Calculated properties

According to r2SCAN meta-GGA, an O atom (bonded to 2 In and 1 Ga; 3.46 Å from the defect) at an O vacancy (charge +2; the missing O was bonded to 2 In and 1 Ga; nearest metals Ga at 2.1 Å, In at 2.5 Å, In at 2.5 Å, Ga at 2.6 Å and Ga at 3.3 Å) in glassy InGaZnO4 (remark: such values missed their lab check; a learned potential made the glass) has a ¹⁷O C_Q of 5.57 MHz and a η (EFG) of 0.62.